Calculated properties

Formula	Space group	Functional	Result
Sc3NiGa3Ge2	P-62m	r2SCAN	volume 16.8 Å³ per atom
K2MgF4	I4/mmm	r²SCAN+rVV10	calculated band gap 7.50 eV
ordered NiSe<sub>0.5</sub>S<sub>0.5</sub>	P-6m2	r2SCAN	D<sub>calc</sub> 6.28 g/cc; decomposition energy ΔE<sub>d</sub> (compound minus competing phases) 16 meV/atom; cohesive energy E<sub>c</sub> 4.10 eV/atom
Li2In2SiS6	Cc	r²SCANh	ΔH<sub>f</sub> -1.07 eV/atom